DFT results

- InP/MgSe0.8125S0.1875 heterojunction, (110) orientation, at the in-plane lattice constant of InP: HSE06 with spin–orbit coupling (remark: this method failed a lab check: barrier for electrons) electron barrier from the first layer into the second 0.762 eV